DFT results

compound, symmetry, system, theory, remark, result
(10-10) Ta₂AlC MAX phase surface, -, 5.3 Å film, HSE06, doubtful: it includes the strain energy of another functional's geometry, surface energy per unit area 2.93 J/m^2
As5 Hf1 La4, "I4, no. 79", "P at the As position (PAs) (next to 2 Hf and 4 La), 1 in 15", PBEsol, -, D(E) averaged from about 0.4 eV below to about 0.4 eV above EF 0.265 states/eV per atom
Ag2 S1 Se2 Sn1, "Cm, no. 8", "Mg at the Ag position (MgAg), 1 in 12", PET-MAD-S 1.6 (machine-learned potential), -, energy of substitution -2.28 eV
MnCu3Al4, P4/mmm, "(110) surface, 10.3 Å film", LDA, -, net magnetic moment μ 0.37 μ_B/atom
Hg2Zn3Te5, Cm, "(010) surface, 6.6 Å film", HSE06, -, calculated Eg 2.01 eV
PdAl, P213, "Ni substituting for Pd, 1 in 16", r2SCAN+rVV10, -, D(E) averaged from about 0.4 eV below to about 0.4 eV above EF 0.265 states/eV per atom
Cs3RbK2Bi2, P3m1, -, r²SCAN, "doubtful: the average over energy may be far from the value at the Fermi level itself, and can even change the other way", D(E) averaged from about 0.4 eV below to about 0.4 eV above EF 0.499 states/eV per atom
(100) As2 Cs1 Na1 Pt1 surface, "Cmcm, no. 63", 10.2 Å film, PBEsol, -, surface energy per unit area 0.37 J/m^2